First-principles data

With PBEsol, we obtain for a neutral phosphorus vacancy defect (Vac_P) (site 3 of 4) in monoclinic Fe3CoP4 (Pm) (periodic cell with 32 atoms) a mean radial displacement of the defect's first coordination shell (positive outward) of 0.006 Å and a maximum host-atom displacement of 0.108 Å.